LuCuIn [P31m] | DFT-LDA | density of states within about 0.4 eV of the Fermi level: 0.426 states/eV per atom
Ca3ZnAl3Sn2 [P-62m] | DFT-LDA | density of states within about 0.2 eV of the Fermi level: 0.389 states/eV per atom